compound	symmetry	case	theory	cell volume per atom [Å3/atom]
Ti5Co4Al	P4/mmm	-3% biaxial strain in the (110) plane	PET-OMat-S (machine-learned potential)	13.4